Calculated properties

With RPBE//rev-vdW-DF2, we obtain for Al(Me-amd)Cl* → Al(Me-amd)* + Cl* on the Al/Ir-terminated IrAl(110) surface (Me-amd: N,N'-dimethylacetamidinate) an E_a from the adsorbed reactant of 0.10 eV.
Calculations on the elementary step Mo(PF3)4* + * → Mo(PF3)3* + PF3* on tetragonal MoSi2(112) with Si termination with RPBE//rev-vdW-DF2 (remark: the surface itself rearranges) yield an E_a from the adsorbed reactant of 0.23 eV.
Calculations on CN(ads) → C(ads) + N(ads) on Ru(10-11) with r²SCAN+rVV10//rev-vdW-DF2 (remark: the same calculation in rev-vdW-DF2 missed its lab check) yield an E_a from the adsorbed reactant of 1.21 eV.
With RPBE//rev-vdW-DF2, we obtain for the reaction NH* → H* + N* on Mo(110) precovered with 12.5 NH per nm² (1.12 nm² cell) (remark: the layer rearranges into a higher form than its reference, and a lower one may exist) an E_a from the adsorbed reactant of 1.41 eV.
Calculations on the CH3C(CH)CH2* fragmentation step giving CH3CCH2* + CH* on a TiN(100) slab with an N/Ti mixed termination with optB88-vdW//rev-vdW-DF2 (remark: the same calculation in rev-vdW-DF2 missed its lab check) yield an E_a from the adsorbed reactant of 1.74 eV.
With r²SCAN+rVV10//rev-vdW-DF2, we obtain for C2H5(ads) → CH3(ads) + CH2(ads) on Rh(111) (remark: the same calculation in rev-vdW-DF2 missed its lab check; the slab's lower magnetic state isn't used) an E_a from the adsorbed reactant of 0.97 eV.
With RPBE//rev-vdW-DF2, we obtain for the reaction Rh(CH2CHCH2)2(CH2CCH2)* → Rh(CH2CHCH2)2* + CH2CCH2* on Si-terminated MnP-type RhSi(011) (axes b < a < c) an E_a from the adsorbed reactant of 0.73 eV.
With optB88-vdW//rev-vdW-DF2, we obtain for CH2OH* → CH2* + OH* on Si-terminated PtSi(011) (b < a < c) (remark: the same calculation in rev-vdW-DF2 missed its lab check) an E_a from the adsorbed reactant of 0.61 eV.
With RPBE//rev-vdW-DF2, we obtain for the reaction Ti(C6H6)2* → Ti(C6H6)* + C6H6* on Si-terminated C54-TiSi2(111) (remark: the saddle is mainly another motion than the bond's breaking; the reactant is unbound in this method, so this means little) an E_a from the adsorbed reactant of 0.62 eV.
With RPBE//rev-vdW-DF2, we obtain for SiH2OC(CH3)(CHC(CH3)(O))* → acac* + SiH2* on Ir(211) (acac: acetylacetonate) (remark: a pose with a barely broken bond is lower; the saddle has no imaginary mode on a rigid slab; the barrier may be too low, as DFT didn't follow the whole path) an E_a from the adsorbed reactant of 0.69 eV.
Calculations on the elementary step Ru(CH3NC(CH3)NCH2)_ad → Ru_ad + CH3NC(CH3)NCH2_ad on aluminum-terminated RuAl(100) with r²SCAN+rVV10//rev-vdW-DF2 (remark: the same calculation in rev-vdW-DF2 missed its lab check) yield an E_a from the adsorbed reactant of 1.60 eV.
Calculations on the dissociation of adsorbed Al(C2H5)2F into adsorbed Al(C2H5)2 and F on the Al/Ni-terminated NiAl(110) surface with RPBE//rev-vdW-DF2 yield an E_a from the adsorbed reactant of 0.44 eV and a transition-state energy relative to the gas-phase reactant of 0.02 eV.
With rev-vdW-DF2, we obtain for the reaction CH2NH2* → CH2NH* + H* on Al-terminated Al3Ti(110) (remark: this method missed its lab check) an E_a from the adsorbed reactant of 1.01 eV.
With rev-vdW-DF2, we obtain for the reaction SiH2CH2CHCH2* → SiHCH2CHCH2* + H* on Si-terminated IrSi(011) (axes b < a < c) (remark: this method missed its lab check) an E_a from the adsorbed reactant of 0.29 eV.
Calculations on the reaction Al(hfac)(CH3)* → Al(hfac)* + CH3* on Al-terminated θ-CuAl2(001) (hfac: hexafluoroacetylacetonate) with rev-vdW-DF2 (remark: this method missed its lab check) yield an E_a from the adsorbed reactant of 1.52 eV.
Calculations on the reaction Hf(N(CH3)2)2(NH)* → Hf(N(CH3)2)2* + NH* on Hf/N-terminated HfN(100) with rev-vdW-DF2 (remark: this method missed its lab check; the program warned about an electronic state) yield an E_a from the adsorbed reactant of 2.02 eV.